| compound | space group | case | theory | remark | me* [m0] |
|---|---|---|---|---|---|
| tetragonal YScInN3 | I4mm | - | GGA-PBE | doubtful | 0.31 |
| trigonal W2Mo2SSe7 | P3m1 | (0001) plane strained biaxially by -1.5%, remaining dimensions unchanged | GFN1-xTB (tight binding) | - | 0.88 |
| trigonal ordered GaSe0.875S0.125 | P3m1 | - | PBE+D3 | - | 0.13 |
| orthorhombic RbLuTi2O6 | Amm2 | - | r²SCAN | - | 2.12 |
| trigonal PbHgS2 | P3m1 | - | LDA | - | 0.32 |
| CuPt-ordered GaP0.5As0.5 | - | biaxially strained by +0.75% in the (0001) plane | GLLB-SC | - | 0.08 |
| monoclinic Be3Cd4SeTe6 | Cm | - | GGA-PBEsol | - | 0.13 |
| tetragonal ordered Ge0.5Si2.5N4 | I-4 | biaxially strained by +3% in the (100) plane | optB88-vdW | - | 0.85 |
| Na3LiZn2S4 | Imm2 | +0.8% uniaxial strain along [100] | r²SCAN | - | 0.26 |
| rhombohedral HgZnSn2O6 | R3 | biaxially strained by -1.2% in the (0001) plane | GGA-PBEsol | - | 0.13 |
| Al4Sb3P | P-43m | +2% uniaxial strain along [111] | PBE+D3 | - | 0.21 |
| beta-K2CO3 | - | - | PBE+D3 | - | 0.60 |